Crystal	System	Theory	Remark	Work function Φ [eV]
Nb1 S3 Se1 W1	sheet, +1.5% uniaxial strain in its plane, at right angles to a shortest lattice vector	DFT-LDA	doubtful	6.09
MoTaS4	sheet, on the lattice of MoReS4	GGA-PBE	-	5.87
Zr2WTiSe8 (zirconium tungsten titanium selenide)	sheet	DFT-LDA	-	5.32
Pt3 Se4 Te2	sheet	RPBE+SOC	doubtful	4.62
CuClBr	sheet	GGA-PBEsol	doubtful	6.08
NbWS4 (niobium tungsten sulfide)	sheet	GGA-PBE	-	5.91
Zr2SnPtTe8 (zirconium tin platinum telluride)	sheet	GGA-PBE	-	4.92
Hf1 S2 Se2 Sn1	sheet, +1.5% uniaxial strain in its plane, at right angles to a shortest lattice vector	PBE+SOC	doubtful	5.80
Hf1 Se2 Ta1 Te2	sheet, +2% uniaxial strain along a shortest lattice vector	GGA-PBEsol	doubtful	4.43
NbTe2 (niobium telluride)	sheet	GGA-PBE	-	4.94
TiSnS4 (titanium tin sulfide)	sheet, -1.5% biaxial strain in its plane	revPBE	doubtful	6.22
InSbTe3	sheet	BLYP	-	4.91
ZrSnSe4 (zirconium tin selenide)	sheet, +2.4% uniaxial strain in its plane, at right angles to a shortest lattice vector, other dimensions held	GGA-PBE	-	5.94
C1 Nb2 O2	sheet, +2% biaxial strain in its plane	GGA-PBEsol	-	5.65
CuO (copper oxide)	sheet	HSE	doubtful: this k-mesh is coarse for a metal	4.94
TiSnS2Se2	sheet	GGA-PBEsol	doubtful	5.83
TaWS4 (tantalum tungsten sulfide)	sheet, -1.5% uniaxial strain in its plane, at right angles to a shortest lattice vector	GGA-PBE	-	5.77
Se4 Te2 Zr3	sheet, on the lattice of Pt3Se4Te2	DFT-LDA	doubtful	5.50
S2 Se2 Sn1 V1	sheet, +1.5% uniaxial strain in its plane, at right angles to a shortest lattice vector	AM05	-	5.54
S1 Se1 Ti1	sheet, -1.2% uniaxial strain in its plane, at right angles to a shortest lattice vector	r²SCAN	-	5.59
Ta2NiSe5	sheet, +3% biaxial strain in its plane	GGA-PBE	-	4.98
Se1 Sn1 Te1	sheet	HSEsol	doubtful: this k-mesh is coarse for a metal	5.35
Pt2SeTe	sheet	GGA-PBEsol	doubtful	4.43
RuOCl2	sheet, +1% biaxial strain in its plane	GGA-PBEsol	-	5.82
WS2 (tungsten sulfide)	sheet	GGA-PBE	-	5.63
Nb3 S5 Te1	sheet	GGA-PBEsol	doubtful	5.56
VTe2 (vanadium telluride)	sheet, +1.5% uniaxial strain in its plane, at right angles to a shortest lattice vector	GGA-PBE	-	4.60
Ga2 Se1 Te2	sheet	GGA-PBE	-	5.12
FeS (iron sulfide)	sheet, -0.75% uniaxial strain in its plane, at right angles to a shortest lattice vector	DFT-LDA	-	5.05
HfZrNbSe6 (hafnium zirconium niobium selenide)	sheet, -0.75% biaxial strain in its plane	WC	-	5.21
NbSe2 (niobium selenide)	sheet, +2.4% biaxial strain in its plane	r²SCAN	-	5.76
Nb4 S1 Se4 Te3	sheet	HSE	-	5.06